We ran r²SCAN+rVV10 on a substrate-free Hf₀.₅Zr₀.₅O₂ film with a thickness of 4 cation layers, cut parallel to the (111) plane of the polar Pca21 crystal (polar c axis, layer-by-layer Hf/Zr ordering, OH⁻ and H⁺ adsorbed on the positive and negative faces respectively, each at 1 per 45 Å²) (remark: not checked against measurements) and found that its ⟨q_Bader⟩ of cations in cation layer 1 (numbered from the surface that P points to) is 2.65 e, its ⟨q_Bader⟩ of cations in cation layer 2 (numbered from the surface that P points to) is 2.67 e, its ⟨q_Bader⟩ of cations in cation layer 3 (numbered from the surface that P points to) is 2.68 e and its ⟨q_Bader⟩ of cations in cation layer 4 (numbered from the surface that P points to) is 2.65 e.
When MoCl5 adsorbed on a full inhibitor layer of octylphosphonic acid (bound by OctPO3H2 + NH2* → PC8H18O3* + NH3; 4.3 per nm²) on non-crystalline Si₃N₄ with 4.3 surface NH₂ and 4.3 surface NH per square nanometer (1.16 nm² periodic slab model) is calculated with r²SCAN+rVV10 (remark: not checked against measurements; one patch of a glass that a learned potential made; the slab has a lower form), the molecular adsorption energy (negative if bound) is -0.54 eV.
When the reaction CH3CHCH2* → CH3CHCH* + H* on Al/Sc-terminated Al3Sc(111) is calculated with rev-vdW-DF2 (remark: this method missed its lab check), the activation barrier relative to the adsorbed reactant is 0.91 eV and the apparent activation energy relative to the gas-phase reactant is 0.04 eV.
We ran HSE06 hybrid DFT on the tungsten interstitial in 4H-SiC (space group P6₃mc) (remark: a lower state may be missing; spin-orbit coupling matters here, and is left out; less sure for a partly filled d or f shell; the host's gap may be too narrow; this method missed its lab check) and found that its (2+/3+) triple donor level above the valence band is 0.59 eV, its (2+/3+) triple donor level below the conduction band is 2.55 eV, its (+/2+) double donor level above the valence band is 1.20 eV, its (+/2+) double donor level below the conduction band is 1.93 eV, its (0/+) donor level above the valence band is 1.93 eV and its (0/+) donor level below the conduction band is 1.21 eV.
When LiCu2Sn (space group P63/mmc) (r2SCAN structure) is calculated with r²SCAN + Boltzmann transport with a constant mean free path (remark: this method missed its lab check), the Hall carrier density at 295 K from the absolute value of the average Hall coefficient is 2.51 ×10²² cm⁻³ and the Hall mobility at 295 K divided by the mean free path in nm is 1.85 cm²/(V s).
We ran optB88-vdW//r²SCAN+rVV10 on the reaction Mo(NtBu)2(NMe2)2 → Mo(NtBu)2(NMe2)* + NMe2* (Mo(NtBu)2(NMe2)2 = bis(tert-butylimido)bis(dimethylamido)molybdenum) at a full inhibitor layer of bis(dimethylamino)dimethylsilane (bound by SiMe2(NMe2)2 → SiC6H17N2* + ½ H2; 2.0 per nm²) on bare Mo(110) slab (1.54 nm² periodic slab model) (remark: not checked against measurements; a higher saddle may lie on the way; an unconfirmed saddle; the inhibitors move aside, over an unknown barrier) and found that its transition-state energy relative to the separated reactants is 2.52 eV, its activation barrier relative to the adsorbed state is 3.54 eV and its change in transition-state energy on inhibition, inhibited minus uninhibited, most favourable site on each surface is 6.55 eV.
When the reaction O-H* + MoO2Cl2 → O-MoO2Cl* + HCl at a full inhibitor layer of (dimethylamino)trimethylsilane (bound by SiMe3(NMe2) + H* → SiC3H9* + C2H7N; 2.5 per nm²) on hydroxylated α-cristobalite SiO₂(101) (4.9 single silanols/nm²) (1.63 nm² periodic slab model) is calculated with optB88-vdW//r²SCAN+rVV10 (remark: not checked against measurements), the transition-state energy relative to the separated reactants is 0.55 eV, the activation barrier relative to the adsorbed state is 1.03 eV, the reaction energy before product desorption, relative to the separated reactants is 0.03 eV and the net reaction energy with reactants and products at infinite separation is 0.02 eV.
We ran CCSD(T)//ωB97X-D3(BJ) on the CO⁺ + Mo(C₂H₄) + 2e⁻ fragmentation channel of gas-phase Mo(C₂H₄)(CO) under electron impact (remark: not checked against measurements; a ground state's spin is unsure) and found that its minimum energy thermochemically required for the reaction at 0 K is 15.12 eV.
We ran B2GP-PLYP-D3(BJ)//ωB97X-D3(BJ) on the gas-phase dissociative ionization e⁻ + In(tBu)2 → In(tBu)⁺ + tBu + 2 e⁻ (remark: not checked against measurements) and found that its minimum energy thermochemically required for the reaction at 0 K is 7.04 eV.
We ran DD-RSH-CAM on Al on Mo's site in 2H-MoSe2 (space group P63/mmc) (remark: this method missed its lab check) and found that its (−/0) acceptor level above the valence band is 0.51 eV, its (−/0) acceptor level below the conduction band is 0.87 eV, its (2−/−) double acceptor level above the valence band is 0.92 eV and its (2−/−) double acceptor level below the conduction band is 0.46 eV.
We ran RPBE//r²SCAN+rVV10 on the etch step (*Si)(*SiH)SiCl2 + HCl(g) → (*Si)SiCl3 + *SiH2 (HCl breaking the Si-Si chain bond; once the site has reacted with 1 HCl) on slab of Si(110) whose top-layer atoms are each capped with one H (lateral cell size: 1.25 nm²) (remark: not checked against measurements) and found that its reactant adsorption energy (negative if bound) is 0.02 eV and its reaction energy from separated reactants to product is 1.02 eV.
We ran ωB97M(2)//PBE0-D3(BJ) on the gas-phase reaction SnH3(NEtMe) → SnH2 + HNEtMe (remark: not checked against measurements) and found that its one-step activation enthalpy at 298 K is 186.7 kJ mol⁻¹.
When an O atom (bonded to 2 In and 1 Ga; 3.55 Å from the defect) at interstitial H (charge +1; as a hydroxyl; nearest metals In at 2.6 Å, Ga at 2.8 Å, In at 2.8 Å, Ga at 3.0 Å and Ga at 3.0 Å) in amorphous indium-gallium oxide (1:1 In:Ga) is calculated with LAK on r²SCAN geometries (remark: such values missed their lab check; a learned potential made the glass), the nuclear quadrupole coupling constant C_Q of ¹⁷O is 4.73 MHz.
When one Ne atom on free-standing monolayer 1T-HfS2 with one S vacancy in the upper face (at the saddle point for passage through the sheet) is calculated with r²SCAN+rVV10, the maximum guest harmonic frequency in the rigid-sheet approximation is 396 cm^-1, the harmonic vib. freq. of the guest (2nd highest, frozen host) is 385 cm^-1 and the ν_imag along the path (sheet atoms frozen) is 200 cm^-1.
We ran r²SCAN+rVV10 on monoclinic (P21/c) ZrO2 with Ce on 6.25% of the cation sites (clamped to the polar phase's (001) plane at -2% biaxial strain, in its own lowest orientation, one quasi-random Zr30Ce2O64 cell) and found that its β angle is 97.7 degrees, its V/N_cation is 34.48 Å^3 and its σ∥ (mean in-plane stress, tensile positive) is -9.5 GPa.
We ran r2SCAN meta-GGA on wurtzite-structure GaN containing 12.5 at.% strontium and 12.5 at.% germanium relative to total cations (σ = 0, monodomain, single SQS configuration, Ga₃₆Sr₆Ge₆N₄₈) (remark: not checked against measurements) and found that its piezoelectric stress coefficient e33 is 0.63 C m⁻², its piezoelectric stress coefficient e31 is -0.29 C m⁻², its piezoelectric stress coefficient e15 is -0.29 C m⁻² and its e31,eff of a substrate-clamped thin film is -0.49 C m⁻².
We ran HSE06 on r²SCAN geometries on an O vacancy (charge +1; the missing O was bonded to 2 Ga and 1 Zn; nearest metals Ga at 1.5 Å, Zn at 2.3 Å, Ga at 2.4 Å, Ga at 3.0 Å and Ga at 3.1 Å) in amorphous gallium-zinc oxide (2:1 Ga:Zn) (remark: not checked against measurements; a learned potential made the glass; this form is never the stable one in HSE06) and found that its rms width of the whole ESR spectrum from In, Ga and H hyperfine coupling is 129.5 mT, its standard deviation of the full EPR spectrum due to In, Ga and H hyperfine splittings excluding the largest-contributing nucleus is 3.3 mT and its spin participation ratio (as a fraction of a cell of about 170 atoms) is 0.026.
We ran r²SCAN on r²SCAN+rVV10 geometries on a surface Al atom (bonded to 6 Ni and 2 Al, and to Cl of the adsorbate; 0.2 Å above the adsorbate-free surface's top heavy atom; one of 2 alike) beside intact adsorbed MoO2Cl2 on bare NiAl(110) (coverage 1.08 per nm²) and found that its Bader charge on Al in the ground state is 1.76 e and its Bader charge on Al in the core-hole state, including the charge of the hole is 0.36 e.
We ran harmonic transition-state theory on RPBE//rev-vdW-DF2 on the reaction Ru(EtCp)2* + O* → Ru(cyclo[C(CH2CH3)CCHCHCH])(EtCp)* + OH* on Ru(10-15) and found that its log10 of the forward reaction rate per site in s⁻¹ at unit coverages and 200 °C is -0.4, its log10 of the forward reaction rate per site in s⁻¹ at unit coverages and 300 °C is 1.7, its log10 of the forward reaction rate per site in s⁻¹ at unit coverages and 400 °C is 3.3 and its base-10 logarithm of the per-site reverse rate constant in s⁻¹ at 300 °C and unit coverages is -15.4.
When the splitting of surface-bound Mo(NH₂)F₄ into surface-bound Mo(NH)F₄ and one hydrogen adatom on the (001) face of beta-Mo₂N terminated by molybdenum and nitrogen is calculated with rev-vdW-DF2 (remark: this method puts whole depositions too far uphill), the ΔE of reaction with adsorbates at infinite separation is -0.05 eV.
We ran transition-state theory on HSE06-D3(BJ)//r²SCAN+rVV10 on the reaction O-H* + SiMe3(NMe2) → O-SiMe3* + HNMe2 (SiMe3(NMe2) = (dimethylamino)trimethylsilane) on a-InGaZnO₄ (6.9 OH/nm²) (A = 1.16 nm², P = 10 Pa) (remark: r2SCAN+rVV10 missed its lab check on sticking probabilities; one patch of a glass that a learned potential made; the slab has a lower form) and found that its log10 of the net rate per site in s⁻¹ at 150 °C, for this reaction in the absence of competing ones is 0.5, its log10 of the net rate per site in s⁻¹ at 250 °C, for this reaction in the absence of competing ones is -0.1, its log10 of the net rate per site in s⁻¹ at 350 °C, for this reaction in the absence of competing ones is -0.5 and its log10 of the net rate per site in s⁻¹ at 450 °C, for this reaction in the absence of competing ones is -0.8.
When CH₃C(C)CH₂ adsorbed on the Ni (111) facet is calculated with rev-vdW-DF2, the net charge of the adsorbed species by Bader analysis is -0.55 e, the work function change upon adsorption at one adsorbate per 0.85 nm² is -0.79 eV and the highest harmonic wavenumber of the adsorbate is 3021 cm^-1.
When wurtzite BeO alloyed with Zn at 33.3% of the cation sites (fully relaxed, single Be₃₂Zn₁₆O₄₈ SQS) is calculated with DFT-LDA (remark: not checked against measurements), the static dielectric constant in the c-plane, strain-clamped is 7.92, the static k value along c at fixed strain is 8.68, the in-plane optical dielectric constant (perpendicular to c) is 3.54 and the electronic contribution-only relative permittivity ε∞,33, 3 ∥ c is 3.63.
When the reaction Al(CH3)3(g) + H* → Al(CH3)2* + CH4(g) (exchange with a surface group; the molecule's C atom bonds to the surface group's H atom, and the rest of the molecule stays on the surface) at a surface P atom on InP(001)-2×2:H (every dimer bearing a single H, lateral cell area of 1.39 nm²) is calculated with transition-state theory on ωB97M-V//r²SCAN+rVV10 (remark: not checked against measurements), the decadic logarithm of the rate per available site in 1/s, from the gas phase over the barrier, at 1 Torr and 400 °C is -0.4, the decadic logarithm of the rate per available site in 1/s, from the gas phase over the barrier, at 1 Torr and 550 °C is -0.2, the decadic logarithm of the rate per available site in 1/s, from the gas phase over the barrier, at 1 Torr and 700 °C is -0.1, the common logarithm of the rate constant in s⁻¹ for the adsorbed reactant to cross the barrier at 400 °C is 4.2, the common logarithm of the rate constant in s⁻¹ for the adsorbed reactant to cross the barrier at 550 °C is 5.7 and the common logarithm of the rate constant in s⁻¹ for the adsorbed reactant to cross the barrier at 700 °C is 6.8.
We ran r²SCAN+rVV10 on rev-vdW-DF2 geometries on an ordered monolayer of the phosphonic acid C12H24F3O3P (R-PO(OH)2 → RPO3H* + ½ H2, R = 12,12,12-trifluorododecyl) on unmodified copper (111) (grafting density 3.04 molecules/nm², 1 per simulation cell) (remark: not checked against measurements) and found that its reaction energy per molecule relative to the uncoated surface and gas-phase molecules (negative = favorable) is -2.55 eV and its substrate workfunction (WF) before SAM deposition is 4.97 eV.
We ran rev-vdW-DF2 on Na adsorbed on free-standing single-layer 2H-MoS₂ (remark: a shallow level, mostly set by the cell's size; depends on the cell's size; such values missed their lab check) and found that its (0/+) donor level above the valence band is 1.36 eV, its (0/+) donor level below the conduction band is 0.36 eV and its ε(+1/0) vs. vacuum is -4.80 eV.
When an Al atom (bonded to 1 H at 1.69 Å and 4 O at 1.84 to 1.92 Å; bonded to the added H; 3.6 Å into the amorphous Al2O3 from the interface) at interstitial H (charge -1; 2.3 Å into the amorphous Al2O3 from the interface) in a stack of (100)-oriented orthorhombic Hf₀.₅Zr₀.₅O₂ on amorphous Al₂O₃ is calculated with HSE06 hybrid DFT (remark: one small model of the interface; the alloy is an ordered stand-in; includes a wider rearrangement of the stack; atoms move off their sites), the q_Al (IAO, ground state) is 1.22 e.
We ran r2SCAN meta-GGA on a Zn atom (neighbours O at 1.84, 1.91, 2.02 and 2.18 Å; nearest metal In at 2.98 Å; 3.22 Å from the defect) at interstitial H (charge +1; as a hydroxyl; nearest metals In at 2.7 Å, Ga at 2.7 Å, In at 2.8 Å, In at 2.8 Å and Ga at 3.2 Å) in a-In–Ga–Zn–O with cation ratio In:Ga:Zn = 4:2:3 (remark: not checked against measurements; a learned potential made the glass; without the cell's charged background, about 0.2 eV higher per unit of positive charge; with the core hole its sign may differ) and found that its initial-state Zn 1s core-level binding energy shift relative to the Zn average in the defect-free film is 0.41 eV and its Zn 1s binding energy shift in the initial-state approximation, relative to the same atom without the defect is -0.44 eV.
When N occupying the oxygen site in amorphous 4:1:1 In-Ga-Zn oxide (O site with Ga–O = 1.82 Å and In–O = 2.11, 2.17 Å before defect formation) is calculated with r2SCAN meta-GGA (remark: a learned potential made the glass; not checked against measurements, and a related check on crystals missed; a single hole may be bound too weakly; one site in one model), the effective correlation energy U is 0.66 eV.
We ran B2GP-PLYP-D3(BJ)//ωB97X-D3(BJ) on the gas-phase dissociative ionization e⁻ + tBuI → tBu + I⁺ + 2 e⁻ (parent molecule: tert-butyl iodide) (remark: this method's mean absolute error is over its lab check's limit) and found that its minimum energy thermochemically required for the reaction at 0 K is 12.52 eV.
We ran rev-vdW-DF2 on r²SCAN+rVV10 geometries on the reaction P-O + HF → P-F + H-O of one molecule with one P-O bond in PSG with a 1:8 P:Si atomic ratio (modeled as Si₃₂P₄O₇₄) (one site picked for a low-lying product, d(P–O) = 1.59 Å, ∠P–O–P = 132°, attacked P bound to 4 O, leaving O to 2 P) (remark: not checked against measurements; the glass is a bond-switching model) and found that its relative energy ΔE of the reactant complex (free gas + empty glass = 0) is -0.65 eV.
We ran optB88-vdW//rev-vdW-DF2 on an adlayer of RhCp on Si-terminated MnP-type RhSi(011) (axes b < a < c) (periodic surface cell of 1.58 square nanometres) (remark: not checked against measurements) and found that its E_form per adsorbate (mean, 0.6 nm⁻², reference states Rh(s), CH₄(g), H₂(g)) is 4.45 eV, its E_form per adsorbate (mean, 1.3 nm⁻², reference states Rh(s), CH₄(g), H₂(g)) is 4.42 eV, its E_form per adsorbate (mean, 1.9 nm⁻², reference states Rh(s), CH₄(g), H₂(g)) is 4.39 eV, its E_form per adsorbate (mean, 2.5 nm⁻², reference states Rh(s), CH₄(g), H₂(g)) is 4.35 eV, its E_form per adsorbate (mean, 3.2 nm⁻², reference states Rh(s), CH₄(g), H₂(g)) is 4.61 eV and its E_form per adsorbate (mean, 3.8 nm⁻², reference states Rh(s), CH₄(g), H₂(g)) is 4.89 eV.